Calculated properties

AsHg2O7V in Cm, No. 8 | r2SCAN | magnitude of the As quadrupole coupling constant 73.2 MHz | highest zero-field quadrupole resonance frequency of the As nuclei 36.7 MHz
Ba3InGaGe2 in Imm2 | r2SCAN | magnitude of the Ga quadrupole coupling constant 5.08 MHz | highest zero-field quadrupole resonance frequency of the Ga nuclei 2.59 MHz
In2La2Zn3 in C2/m, No. 12 | r2SCAN | magnitude of the In quadrupole coupling constant 272 MHz | highest zero-field quadrupole resonance frequency of the In nuclei 44.3 MHz
Bi2O6PdZr in C2, No. 5 | r2SCAN | magnitude of the Zr quadrupole coupling constant 30.0 MHz | highest zero-field quadrupole resonance frequency of the Zr nuclei 8.09 MHz